When NaCo5O3F5 in Cm is calculated with r²SCAN (remark: not the ground state), the largest spin moment on one atom is 2.535 μB.

We ran r2SCAN+rVV10 on a sheet of WMoSe4 in C2/m (2 layers) and found that its ionization potential is 5.31 eV.

When the (110) surface of rock-salt BaS in Fm-3m (6.7 Å film) is calculated with MACE-MPA-0 (machine-learned potential), the surface energy is 0.72 J/m².

When the neutral point defect v_Br in MgSn2Br6 in P-31m (27-atom supercell) is calculated with LDA, the mean outward shift of the defect site's first shell of neighbours is -0.215 Å and the largest shift of a host atom is 0.470 Å.

When the point defect C_N (next to 3 In and 3 Sc) in YSc2InN4 in R-3m (with 25% carbon) is calculated with PBEsol, the lattice constant a is 3.288 Å, the lattice constant c is 32.37 Å, the mean distance from the doped site to its 6 nearest neighbours is 2.349 Å and the change in volume per atom is 2.824 %.

When MoSi2C3 in P3m1 is calculated with PBEsol, the density of states within about 0.4 eV of the Fermi level is 0.344 states/eV per atom.

We ran vdW-DF2 on a neutral Li vacancy in Li2RhPtGa4 in R-3m (32-atom cell) and found that its density of states within about 0.4 eV of the Fermi level is 0.340 states/eV per atom.

When Zn6Se3TeS2 in P2 is calculated with PBEsol, the bulk modulus is 73 GPa.

We ran SevenNet-l3i5 (machine-learned potential) on the (010) surface of RuNiGe2 in Pmn21 (11.3 Å film) and found that its surface energy is 1.64 J/m².

When HfTi3O8 in Pm is calculated with PBEsol, the lattice constant a is 6.034 Å, the lattice constant b is 3.789 Å and the lattice constant c is 9.143 Å.

We ran PBE on the LiBeP(100) surface in P4/nmm (slab thickness = 3.6 Å) and found that its surface energy is 0.65 J/m².

We ran PBE on Cu2Sb in P4/nmm and found that its lattice constant a is 4.033 Å, its lattice constant c is 6.148 Å, its density is 8.266 g/cm³, its mean distance to the nearest neighbour is 2.617 Å and its shortest distance between two atoms is 2.592 Å. Experimentally, it has a = 4 Å (tP6) and a density of 8.339 g/cm³.